Computed values

| crystal | symmetry | method | incompressibility [GPa] |
|---|---|---|---|
| Ti4Mn2C (titanium manganese carbide) | Fd-3m | r²SCAN | 125 |
| Zr-Mn-Au compound Zr12MnAu3 | Fm-3 | GGA-PBEsol | 121 |
| Mg2ScNbO6 (magnesium scandium niobium oxide) | R3 | r²SCAN | 161 |
| CuPd2F6 | P21/c | r²SCAN+rVV10 | 71 |
| SrCuScSe3 (strontium copper scandium selenide) | Cmcm | r²SCAN+rVV10 | 60 |
| Fe-Co-Pd-Be compound FeCoPd14Be16 | Fm-3m | r²SCAN | 191 |
| NaCaAuHgAs2 | P21/m | r²SCAN | 39 |
| Ir4O (iridium oxide) | Pm-3m | r²SCAN | 279 |
| Lu2CuFeO5 (lutetium copper iron oxide) | Pmn21 | r²SCAN+U | 149 |
| Co2PtB (cobalt platinum boride) | Cmcm | r²SCAN | 244 |
| Ti3SiO8 | Pnn2 | r²SCAN+U | 242 |
| Mg2BeSiBPN6 | P1 | r²SCAN | 221 |